Computed values

Compound & Symmetry & System & Theory & Formation energy [eV per atom] \\
\hline
InMo3N5 & Amm2 & - & DFT-r2SCAN & -0.31 \\
strontium calcium nickel oxide (SrCaNi$_{2}$O$_{4}$) & I4/mmm & spin-paired calculation & DFT-r2SCAN & -2.02 \\
ZrTa2O6 & P21/c & - & DFT-HSE06 & -2.97 \\
Nb-Mn-Pd compound Nb$_{3}$Mn$_{2}$Pd & I4$_{1}$/amd & - & DFT-r2SCAN & -0.03 \\
scandium oxide (Sc$_{3}$O$_{4}$) & P-3 & - & DFT-r2SCAN & -3.60 \\
ordered PtSe$_{0.5}$S$_{0.5}$ & P-4m2 & - & DFT-HSE06 & -0.55 \\
Ti5Nb2Mn9Zn2 & C2 & - & DFT-r2SCAN & -0.09 \\
gallium oxide (GaO) & Pbca & spin-paired calculation & DFT-r2SCAN & -1.77 \\